Calculated properties

MgZn5Te6 (R3) by DFT-PBEsol -> density 5.356 g/cm³, mean distance to the nearest neighbour 2.641 Å, lattice constant a 7.498 Å, lattice constant c 21.34 Å, mean distance from the Te site to its 4 nearest neighbours 2.658 Å
CuSnO2 (Imma) by DFT-PBE (remark: not the ground state) -> density 4.673 g/cm³, mean distance to the nearest neighbour 2.032 Å, lattice constant a 5.414 Å, lattice constant b 5.486 Å, lattice constant c 10.26 Å, mean distance from the Cu site to its 4 nearest neighbours 1.955 Å
Pb8SSe7 (Amm2) by rev-vdW-DF2 -> density 8.005 g/cm³, mean distance to the nearest neighbour 3.026 Å, lattice constant a 12.29 Å, lattice constant b 8.695 Å, lattice constant c 8.705 Å, mean distance from the Pb site to its 3 nearest neighbours 3.045 Å
YAuS2O8 (Amm2) by DFT (LDA) -> density 4.862 g/cm³, mean distance to the nearest neighbour 1.578 Å, lattice constant a 6.284 Å, lattice constant b 6.967 Å, lattice constant c 7.457 Å, mean distance from the Au site to its 2 nearest neighbours 2.037 Å
FeCo3B4 (Cm) by DFT-PBEsol -> density 7.537 g/cm³, mean distance to the nearest neighbour 1.959 Å, lattice constant a 5.537 Å, lattice constant b 6.091 Å, lattice constant c 3.860 Å, β of the conventional cell 111.0 °
ZnCdCuO3 (P4mm) by r²SCAN+rVV10 -> density 6.408 g/cm³, mean distance to the nearest neighbour 2.029 Å, lattice constant a 3.927 Å, lattice constant c 9.723 Å, mean distance from the Cu site to its 4 nearest neighbours 1.984 Å
GaAlN2 (P3m1) by DFT-PBE -> density 4.614 g/cm³, mean distance to the nearest neighbour 1.923 Å, lattice constant a 3.174 Å, lattice constant c 5.146 Å, shortest distance from Ga to another atom 1.952 Å
body-centered cubic Sn by rev-vdW-DF2 -> density 7.246 g/cm³, mean distance to the nearest neighbour 3.282 Å, lattice constant a 3.789 Å, shortest distance from Sn to another atom 3.282 Å; vs measured: Sn (white, I41/amd): density 7.304 g/cm³ (293.15 K)